Simulation summary

HSE06 hybrid DFT run on dicesium trisulfide (Cs2S3) (space group Cmc2_1) finished: computed electronic band gap = 2.42 eV
HSE06 hybrid DFT run on AgHg2BSe4 (space group Pmn2_1) finished: computed electronic band gap = 1.02 eV
r2SCANh run on Y17Bi6SbO36 (space group P1) finished: computed electronic band gap = 3.65 eV
r2SCAN+rVV10 run on scandium(III) telluride (Sc2Te3) (space group P-3m1) finished: computed electronic band gap = 0.69 eV
r2SCAN meta-GGA run on Ti3Ni4Zn (space group R-3m) finished: computed electronic band gap = 0.00 eV
DD-RSH-CAM with spin-orbit coupling run on Ag2MgGeS4 (space group I-4) finished: computed electronic band gap = 3.08 eV
DD-r2SCANH with spin-orbit coupling run on Cu2CdSiSe2S2 (space group C2) finished: computed electronic band gap = 1.96 eV
r2SCAN meta-GGA run on Sr2Sn (space group Pnma) finished: computed electronic band gap = 0.52 eV